Calculated properties

DD-RSH-CAM gives a Bi_Se center in alpha-As2Se3 (4e position, CN = 2 (As), average neighbour distance 2.45 Å) a distance from the Bi atom to its nearest neighbour, Se (charge +3) of 2.79 Å, a displacement of the Bi atom from the lattice site (charge +3) of 1.04 Å, a distance from the Bi atom to its nearest neighbour, As (charge +1) of 2.82 Å, a displacement of the Bi atom from the lattice site (charge +1) of 0.69 Å, a distance from the Bi atom to its nearest neighbour, As (charge 0) of 2.77 Å and a displacement of the Bi atom from the lattice site (charge 0) of 0.43 Å.